Formula, Space group, System, Method, Vacuum work function [eV], experimental value
rhombohedral Hf2RuW3(11-26) slab, R-3m, -, r2SCAN, 3.95, -
tetragonal Ge3MoZr4(210) slab, I4/mcm, -, LDA, 4.10, -
tetragonal As2NiRhTb(101) slab, P4/nmm, no spin, r2SCAN, 3.52, -
monoclinic CoNiSi2(10-1) slab, P2_1, no spin, PBEsol, 4.83, -
ZrTl2, P4/mmm, (111) surface, r2SCAN, 3.75, -
monoclinic Eu4N4Zr(151) slab, C2/c, -, r2SCAN, 2.19, -
orthorhombic Ba5Ga2(211) slab, Ibam, -, r²SCAN+rVV10, 2.19, -
rhombohedral ordered W1.5Mo1.5Al(10-11) slab, R32, -, r2SCAN, 4.28, -
hexagonal Al6Be2Ru3Sc(10-11) slab, P6/mmm, -, PBEsol, 3.95, -
FeGa4, Im-3m, (321) surface, r2SCAN, 4.27, -
tetragonal CoFe6Mn(104) slab, P4/mmm, -, r2SCAN, 4.74, -
rhombohedral antimony(01-12) slab, R-3m, -, r²SCAN+rVV10, 4.26, Sb (R-3m): work function = 4.7 eV
hexagonal manganese monogermanide (MnGe), P6_3/mmc, (10-12)-oriented surface, r2SCAN, 4.85, -
orthorhombic In2Pt2Sc(100) slab, Pmmn, -, r2SCAN, 4.21, -
orthorhombic LaMn2Ni3(221) slab, Cmmm, -, r2SCAN, 3.49, -
cubic PtTi3(211) slab, Pm-3n, -, r2SCAN, 3.69, -